According to DFT-PBEsol, NaSc5Ir4Au2 in P4/mmm has a calculated electronic band gap of 0.0 eV.

At the DD-RSH-CAM with spin-orbit coupling level, Bi2CdS4 in Fd-3m shows a calculated electronic band gap of 1.5 eV.

At the r2SCAN+rVV10 level, S35 Ta1 Tc1 W17 in No. 8 shows a calculated electronic band gap of 0.1 eV.

According to HSEsol, Br1 Cs1 Pb26 Se26 in No. 160 has a calculated electronic band gap of 0.8 eV.

According to hybrid DFT (HSE06), FeCo2Ge4 in C2/m has a calculated electronic band gap of 0.7 eV.

At the hybrid DFT (HSE06) level, Ga2 In4 O9 in No. 12 shows a calculated electronic band gap of 3.0 eV.

At the r2SCAN+rVV10 level, Al7 K2 P9 Zn2 in No. 44 shows a calculated electronic band gap of 1.1 eV.

According to hybrid DFT (HSE06), SnSi9 in P2/c has a calculated electronic band gap of 0.9 eV.

At the G0W0 with spin-orbit coupling level, F35 Li6 Nb5 O1 W1 in No. 1 shows a calculated electronic band gap of 5.0 eV.

According to r2SCAN0, LiAc3MnO6 in R-3c has a calculated electronic band gap of 5.3 eV.

According to r2SCAN+rVV10, Co1 Cr1 Nb1 Ni1 O6 in No. 146 has a calculated electronic band gap of 1.2 eV.

According to HSEsol, Ag4 Cu1 Ge8 Na19 Se28 in No. 1 has a calculated electronic band gap of 2.1 eV.

At the DFT (r2SCAN) level, Ag8 O27 Ru8 in No. 6 shows a calculated electronic band gap of 0.0 eV.

At the DFT (r2SCAN) level, Cu1 Ga2 Ir1 in No. 123 shows a calculated electronic band gap of 0.0 eV.

At the DFT (r2SCAN) level, Al15 Lu17 O48 in No. 2 shows a calculated electronic band gap of 6.1 eV.

At the hybrid DFT (HSE06) level, (NH4)3NaSn4F12 in P1 shows a calculated electronic band gap of 4.9 eV.

At the hybrid DFT (HSE06) level, NaPO3 in C2/c shows a calculated electronic band gap of 7.0 eV.

According to hybrid DFT (HSE06), Ca2 Nb1 O7 Sb1 in No. 46 has a calculated electronic band gap of 2.8 eV.

According to DFT-PBEsol, CaAg2CrO5 in I4/mcm has a calculated electronic band gap of 0.0 eV.

At the PBE0 level, Cu1 In1 S2 in No. 21 shows a calculated electronic band gap of 1.9 eV. Experimentally, Cu1 In1 S2 (chalcopyrite, I-42d) has a band gap of 1.5 eV (298 K).

According to hybrid DFT (HSE06), double perovskite Sr₂ScTaO₆ in No. 14 has a calculated electronic band gap of 5.1 eV.

According to hybrid DFT (HSE06), Mg2 Te4 Th1 in No. 62 has a calculated electronic band gap of 0.7 eV.

According to DFT (r2SCAN), B6 Co1 Ga5 O18 in No. 2 has a calculated electronic band gap of 2.2 eV.

At the hybrid DFT (HSE06) level, S32 V17 in No. 1 shows a calculated electronic band gap of 0.6 eV.